Ga4Sb3As (P-43m) by r2SCAN+rVV10 -> mean Bader atomic volume of gallium 19.6 Å³, mean Bader atomic volume of antimony 35.5 Å³, mean Bader atomic volume of arsenic 30.3 Å³
Ba₄Mg₃Ga₂ (C2/m) by r²SCAN -> NN Mg–Ga separation 2.92 Å, NN Mg–Mg separation 3.02 Å, NN Ba–Ga separation 3.44 Å
Ag₆ThF₁₂ (R3̄) by r²SCAN -> E_f -2.01 eV atom⁻¹
Pd₅GaP (P4/mmm) by r²SCAN -> 450 nm reflectance 61 %, 550 nm reflectance 66 %, 633 nm reflectance 62 %, 650 nm reflectance 62 %
RbMgPuSe₃ (Cmcm) by r2SCAN+rVV10 shifted to the HSE06 gap -> calculated absorption onset energy minus bandgap 0.16 eV, lowest photon energy with direct absorption coefficient α_dir ≥ 10 μm⁻¹ 3.99 eV, 589 nm absorption coefficient due to k-conserving transitions 0.00 per μm, ideal solar cell efficiency for a 0.5 μm thick absorber with direct absorption only 3.6 %
Ge₅Se₄S (C2/m) by HSE06 -> calculated bandgap 0.15 eV
Sr₂Au₂In (P4/mbm) by r²SCAN -> CIE 1976 lightness 77, CIELAB a* (+ red, − green) 1, CIE 1976 b* coordinate 0.00, chroma (C*_ab) 2
Li₂(BF₄)F (I4₁/amd) by r2SCAN+SOC -> spin-splitting energy ΔE (VB) 0.00 meV, valence-band spin-splitting coefficient α 0.00 eV Å, spin-orbit-induced spin splitting in the conduction band 0.00 meV, spin-splitting coefficient α_CB 0.00 eV Å
La₄RhSe₃ (Cmmm) by r2SCAN+rVV10 -> ε_1 at 633 nm 4.3, absorptive part ε_2 of the complex permittivity for 633 nm light 6.4
Zr4CuZn (P4/mmm) by r²SCAN -> bulk modulus 109 GPa
YbZnSn (P6₃mc) by r²SCAN -> mean Bader charge on ytterbium atoms 1.30 e, mean Bader charge on zinc atoms -0.31 e, mean Bader charge on tin atoms -0.99 e
VW5Al2 (P-4m2) by r²SCAN -> NN V–W separation 2.44 Å, NN W–W separation 2.48 Å, NN W–Al separation 2.72 Å
Cs2K2B10O17 (C2/c) by r²SCAN -> mean Bader atomic volume of cesium 37.5 Å³, mean Bader atomic volume of potassium 19.6 Å³, mean Bader atomic volume of boron 1.5 Å³, mean Bader atomic volume of oxygen 16.3 Å³
IrSi₆₄ (P4̄3m) by r²SCAN -> mean Bader charge on iridium atoms -0.98 e, mean Bader charge on silicon atoms 0.02 e
Ca₆Ag₅Au (Cmmm) by r²SCAN -> hyperbolic window width 0.00 eV, interband ε_2 averaged over 800–2500 nm 4.8
Ge7Si9 (P1) by r2SCAN shifted to the HSE06 gap -> long-wavelength refractive index 3.50, clamped-ion dielectric permittivity ε(∞) 12.2, n at 589 nm 4.10, birefringence Δn at long wavelengths 0.008, double refraction for 589 nm light 0.033, lowest photon energy with direct absorption coefficient α_dir ≥ 1 μm⁻¹ 2.35 eV